Calculated properties

At the MACE-MPA-0 (machine-learned potential) level, ZrV3N4 (space group Pm-3m) shows a lowest optical-branch frequency at the BZ center (negative for an imaginary mode) of -129.5 cm⁻¹.
According to GFN1-xTB (tight binding), trigonal ordered Ge0.75Si0.25 (space group P3m1) has an average volume per atom of 24 Å3/atom.
At the GW (G0W0 from PBE) level, cubic BZO (at 1.5 GPa) shows a calculated direct gap Eg,dir of 4.850 eV. Measurements on BaZrO3 (cubic perovskite, Pm-3m) at ambient pressure find a smallest direct gap of 5.3 eV (Gamma-Gamma).
At the DFT-HSE06 level, LiFeS2 (space group C2/m) (remark: not the ground state) shows a largest local magnetic moment (spin contribution) of 1.101 μB.
According to CHGNet 0.3.0 (machine-learned potential), rhombohedral CuInO3 (space group R3m) has an average volume per atom of 12 Å3/atom.
According to GFN1-xTB (tight binding), orthorhombic NbWMo2S8 (space group Pmm2) (-2% biaxial strain in the (010) plane) (remark: doubtful: it relaxed to a cell whose proportions differ from the given one's by over 8%) has an average volume per atom of 17 Å3/atom.
At the DFT-r2SCAN level, tetragonal LuVCd (space group I4mm) (on the lattice of ScVCd) shows an average DOS within approximately ±0.2 eV of the Fermi level of 0.663 states/eV per atom and an average electron speed at the Fermi level of 3.499 10⁵ m/s.
At the HSE06@PBE level, trigonal ordered Ge0.5Si0.5C (space group P3m1) (on the lattice of SnSiC2) shows a calculated band gap Eg of 2.3 eV.